Relaxed structures from a DFT study of the gas-phase protolysis Ta((CH3)3CN)(N(CH3)2)3 + (CH3)2NNH2 → Ta(CH3N(CH3)NH)((CH3)3CN)(N(CH3)2)2 + HN(CH3)2

They can include metastable forms and fragments. Learned potentials proposed many of the starting structures.

A free molecule (10 C, 28 H, 5 N and 1 Ta atoms, singlet), relaxed in ωB97X-D3(BJ):
44
pbc="F F F"
Ta -0.19 0.099 0.086
C 2.474 -1.392 -2.553
H 1.548 -1.769 -3.015
H 2.621 -0.349 -2.873
H 3.319 -1.994 -2.926
C 2.375 -1.47 -1.021
C 3.677 -0.951 -0.391
H 4.544 -1.543 -0.728
H 3.843 0.101 -0.671
H 3.62 -1.013 0.707
C 2.129 -2.924 -0.588
H 2.953 -3.582 -0.912
H 1.19 -3.295 -1.026
H 2.043 -2.982 0.508
N 1.273 -0.659 -0.574
C -2.356 -0.241 2.768
H -3.038 0.592 2.995
H -1.364 -0.022 3.183
H -2.75 -1.163 3.24
N -2.233 -0.405 1.321
C -3.517 -0.668 0.676
H -3.357 -0.755 -0.406
H -4.215 0.16 0.875
H -3.965 -1.609 1.051
N -1.244 -1.356 0.965
H -1.428 -2.305 1.261
C -0.77 0.835 -2.881
H 0.108 0.189 -3
H -0.521 1.836 -3.287
H -1.591 0.425 -3.503
N -1.154 0.911 -1.484
C -2.297 1.786 -1.297
H -3.184 1.432 -1.86
H -2.08 2.816 -1.639
H -2.583 1.845 -0.236
C 1.812 1.77 1.784
H 2.12 2.79 1.476
H 1.939 1.708 2.883
H 2.495 1.051 1.317
N 0.443 1.491 1.395
C -0.479 2.45 1.974
H -1.516 2.237 1.673
H -0.246 3.484 1.651
H -0.446 2.437 3.082

The products' complex (12 C, 35 H, 6 N and 1 Ta atoms, singlet), relaxed in ωB97X-D3(BJ):
54
pbc="F F F"
Ta -0.294 -0.232 0.488
C -2.746 1.854 -1.905
H -2.549 2.622 -1.141
H -3.125 2.354 -2.812
H -3.53 1.18 -1.526
C -1.464 1.063 -2.21
C -0.385 2.031 -2.722
H 0.554 1.495 -2.93
H -0.179 2.8 -1.962
H -0.706 2.534 -3.649
C -1.769 0 -3.279
H -2.547 -0.689 -2.915
H -2.126 0.466 -4.212
H -0.87 -0.592 -3.51
N -1.007 0.411 -1.009
C 1.569 -1.433 -1.917
H 1.242 -0.573 -2.513
H 0.817 -2.228 -2.02
H 2.533 -1.805 -2.308
N 1.676 -1.039 -0.511
C 2.288 -2.102 0.295
H 1.675 -3.01 0.225
H 3.313 -2.329 -0.048
H 2.328 -1.786 1.347
C -0.641 -2.898 1.832
H -1.618 -3.167 2.284
H -0.105 -2.279 2.571
H -0.06 -3.838 1.721
N -0.798 -2.197 0.578
C -1.454 -3.004 -0.423
H -0.87 -3.918 -0.67
H -1.593 -2.426 -1.347
H -2.454 -3.347 -0.085
C -2.709 1.215 1.84
H -3.532 0.679 2.355
H -2.65 2.228 2.29
H -2.982 1.323 0.785
N -1.456 0.502 1.965
C -1.087 0.326 3.356
H -1.847 -0.258 3.913
H -0.978 1.3 3.877
H -0.123 -0.197 3.452
C 2.532 2.496 0.186
H 1.786 2.477 -0.62
H 3.522 2.724 -0.241
H 2.258 3.307 0.894
N 2.557 1.194 0.841
C 3.564 1.145 1.892
H 3.357 1.885 2.695
H 3.571 0.143 2.343
H 4.56 1.357 1.471
N 1.278 0.867 1.358
H 0.995 1.579 2.031
H 2.276 -0.211 -0.401

The reactants' complex (12 C, 35 H, 6 N and 1 Ta atoms, singlet), relaxed in ωB97X-D3(BJ):
54
pbc="F F F"
Ta 0.096 -0.286 0.362
C -0.72 0.322 -3.475
H -0.642 -0.773 -3.387
H -1.321 0.559 -4.368
H 0.294 0.727 -3.622
C -1.349 0.908 -2.202
C -2.749 0.31 -1.991
H -3.196 0.709 -1.067
H -2.677 -0.783 -1.887
H -3.42 0.543 -2.835
C -1.445 2.437 -2.326
H -0.444 2.873 -2.472
H -2.077 2.734 -3.18
H -1.88 2.867 -1.41
N -0.523 0.579 -1.07
C 2.26 -2.289 0.874
H 1.831 -2.061 1.865
H 3.359 -2.155 0.95
H 2.071 -3.365 0.687
N 1.676 -1.448 -0.149
C 2.213 -1.725 -1.462
H 3.313 -1.582 -1.502
H 2.019 -2.773 -1.771
H 1.753 -1.064 -2.209
C -2.427 -1.853 1.219
H -3.227 -1.847 0.45
H -2.545 -0.946 1.825
H -2.616 -2.73 1.872
N -1.105 -1.916 0.625
C -0.986 -3.127 -0.166
H -1.158 -4.03 0.454
H 0.012 -3.206 -0.615
H -1.729 -3.158 -0.991
C -1.641 1.6 2.192
H -2.59 1.181 2.586
H -1.343 2.411 2.892
H -1.859 2.049 1.213
N -0.615 0.586 2.065
C -0.326 -0.054 3.333
H -1.215 -0.565 3.753
H 0.031 0.669 4.095
H 0.457 -0.823 3.218
C 2.671 1.509 -0.584
H 2.039 1.597 -1.478
H 3.256 0.585 -0.656
H 3.339 2.383 -0.508
N 1.806 1.432 0.599
C 2.629 1.26 1.8
H 3.357 2.083 1.897
H 1.978 1.25 2.684
H 3.156 0.299 1.73
N 1.157 2.728 0.712
H 0.54 2.625 1.514
H 0.514 2.745 -0.08
